DFT results

Compound & Symmetry & Case & Theory & Remark & Result & observed \\
\hline
intermetallic Ca3Mg3In2Ga & - & (10-10)-oriented film, slab thickness of about 14 Å, indexed in the ordered cell, Ca atoms nearest the surface replaced with Sr & DFT (PBEsol) & - & average nearest-neighbor distance 3.007 Å; geometric thickness (center to center of the outermost atoms) 12.78 Å; nearest-neighbour separation between a substitutional atom and the host film 3.318 Å & - \\
potassium gold cobalt oxide K2AuCoO4 & Pm & Ni substituting for Co, substitution level 1/4 & r2SCAN meta-GGA & doubtful & calculated largest Eg near the Fermi energy 0.951 eV & - \\
cobalt iridium platinum silicide Co3IrPt4Si4 & I-42m & - & DFT-LDA & doubtful: it includes the strain energy of another functional's geometry & enthalpy of mixing ΔH_mix from the P4/nmm end members CoPtSi and IrPtSi 4.344 meV per atom & - \\
ScCo4Sb2 & P42/mnm & - & MACE-MPA-0 (machine-learned potential) & - & mean atomic volume 15.2 Å^3/atom & - \\
intermetallic Ir3PtAl4 & P4/mmm & (110) slab, t_film = 6.2 Å & DFT (PBEsol) & - & work function Φ 5.03 eV & - \\
Tl2PtCl5Br & I4mm & (100) surface, 6.9 Å film & r2SCAN+rVV10 & - & surface energy per unit area 0.22 J/m² & - \\
cesium mercury aluminum fluoride CsHgAlF6 & P312 & neutral native Cs interstitial, 27-atom supercell, elemental reference states & SevenNet-l3i5 (machine-learned potential) & - & defect formation enthalpy ΔHf -2.44 eV & - \\
iron cobalt silicide Fe2Co5Si & Pbam & (100) slab, t_film = 12.0 Å & r2SCAN+rVV10 & - & work function Φ 4.30 eV & - \\
Cu3Au-type TiPt3 & - & Sn substituting for Pt, substitution level 1/24 & r2SCAN meta-GGA & - & cell length a 3.937 Å; average bond length at the dopant site (12 nearest neighbors) 2.832 Å; relative change in mean atomic volume 1.222 % & - \\
intermetallic Fe3Ga & Pm-3n & neutral Ga vacancy, 32-atom host supercell, Ga-rich regime & vdW-DF2 & doubtful: it includes the strain energy of another functional's geometry & defect formation enthalpy ΔHf 1.72 eV & - \\
SnSi2Ge3 & Cmc21 & (110) slab, 7.9-Å-thick slab passivated with hydrogen & HSE06 hybrid DFT & doubtful: it includes the strain energy of another functional's geometry & surface energy referenced to the bulk and molecular H2 0.185 J/m² & - \\
lanthanum aluminum selenide La5AlSe8 & I-4 & neutral Se vacancy (site 2 of 2), 28-atom supercell, elemental reference states & SOGGA11 & doubtful: it includes the strain energy of another functional's geometry & defect formation enthalpy ΔHf 3.57 eV & - \\
intermetallic IrCo & R3m & - & SevenNet-l3i5 (machine-learned potential) & not the ground state & K0 286 GPa & - \\
GeS2 & P42/nmc & Re substituting for Ge, 1 in 8 & r2SCAN0 & - & calculated largest Eg near the Fermi energy 1.281 eV; calculated E_gap (HOMO-LUMO) 1.281 eV; total spin magnetic moment of the cell 1 μB; largest atomic spin magnetic moment 0.520 μB & undoped GeS2 (phase not stated): band gap = 3.4 eV \\
intermetallic Sc2Zr3Zn2 & R3m & Mg substituting for Zn (next to 4 Sc, 3 Zn and 4 Zr), substitution level 1/8 & optB88-vdW & doubtful: it includes the strain energy of another functional's geometry & substitution energy 0.80 eV & - \\
Cu4Pd2Co8NiPt & I4/mmm & - & DFT (PBEsol) & - & DOS near EF (about ±0.4 eV) 1.203 states/eV per atom; spin polarization ratio near the Fermi energy -69.67 %; largest atomic spin magnetic moment 1.707 μB; enthalpy of mixing ΔH_mix from the P4/mmm end members Cu2PdCo4Ni and Cu2PdCo4Pt 0.892 meV per atom & - \\
SrPdIn & P-62m & - & DFT (PBEsol) & - & formation enthalpy -0.63 eV atom⁻¹ & - \\
Ag2Cd4Tl2S7Cl & Cm & pair in the far arrangement & DFT-LDA & doubtful: it includes the strain energy of another functional's geometry & pair interaction energy (negative = attractive) -0.134 eV & - \\
Mg3Y3IrAgCu & P3 & neutral Ag-on-Mg antisite defect, 27-atom supercell, elemental reference states & DFT (PBEsol) & - & defect formation enthalpy ΔHf -0.07 eV & - \\
In4Al3P6As & R3m & Sn substituting for In (site 1 of 4), substitution level 1/12 & DFT (PBEsol) & - & substitution energy 1.10 eV & - \\
barium copper palladium oxide Ba2CuPd5O8 & P-4m2 & - & MACE-MPA-0 (machine-learned potential) & - & mean atomic volume 13.5 Å^3/atom & - \\
SnSi5N8 & F-43m & - & DFT (PBEsol) & - & empirically estimated Vickers hardness 27.79 GPa; longitudinal sound speed in the polycrystalline material 10.36 km/s; polycrystalline shear wave velocity 6.160 km/s; Debye temperature from elastic constants 973.4 K & - \\
Pd4SeS7 & P3m1 & - & rMS-RPBEl & - & DOS near EF (about ±0.4 eV) 0.291 states/eV per atom & - \\
SnSiGe2C & Cm & - & PET-OMAD-S (machine-learned potential) & - & formation enthalpy 0.45 eV atom⁻¹ & - \\
calcium magnesium oxide Ca2MgO3 & Immm & (100) slab, t_film = 9.7 Å & DFT (PBEsol) & - & calculated Eg (direct) 2.048 eV & - \\
Ga2SeSTe & Cc & - & GLLB-SC & - & me* 0.42 m_e & - \\
chromium aluminum fluoride CrAlF6 & R-3 & - & r2SCAN+rVV10 & doubtful: it includes the strain energy of another functional's geometry & formation enthalpy -3.50 eV atom⁻¹ & - \\
Rb2Te5 & C2/m & (110) surface, 13.5 Å film & HSE06 hybrid DFT & - & VBM depth below vacuum 3.96 eV & - \\
ThSe2Cl2 & C2/m & nanosheet, 1L & r2SCAN+D3(BJ) & - & me* 1.59 m_e & - \\
Sr2ZnNBi & P21/m & - & PET-MAD-S 1.6+D3(BJ) (machine-learned potential) & - & K0 47 GPa & - \\
lanthanum gold oxide LaAuO3 & P21/m & neutral O vacancy (4-fold site), supercell of 30 atoms & BLYP & - & calculated largest Eg near the Fermi energy 1.600 eV; calculated E_gap (HOMO-LUMO) 1.600 eV & - \\
α-As2Te3 & C2/m & Cr substituting for Te (site 3 of 3), 1 in 18 & PBEsol+DMFT & - & largest persistent d-electron local moment in the paramagnet 3.782 μB; highest instantaneous on-site magnetic moment of the d electrons 3.946 μB & - \\